Calculated properties

When monoclinic Ba2SnPbO6 [C2/m] (-1% [100] uniaxial strain) is calculated with MACE-MPA-0 (machine-learned potential), the elastic strain energy is 0.790 meV/atom and the uniaxial stress (+ tensile, − compressive) is -1.632 GPa.
When Mg4SnSe2Te3 [R3m] (+1% biaxial strain in the (0001) plane) is calculated with DFT-PBEsol, the elastic strain energy is 1.425 meV/atom and the mean biaxial stress (tension positive) is 0.914 GPa.
We ran SevenNet-l3i5 (machine-learned potential) on orthorhombic RbNbSe3 [Cmc2_1] (biaxial ε∥ = +1%, (001) plane) and found that its elastic strain energy is 0.420 meV/atom and its mean biaxial stress (tension positive) is 0.226 GPa.
We ran PET-MAD-S 1.6 (machine-learned potential) on tetragonal MgZn2S2Se [I-4m2] (shear strain of +2.25% between the [110] and [001] directions) and found that its elastic strain energy is 1.290 meV/atom and its shearing stress (τ) is 0.855 GPa.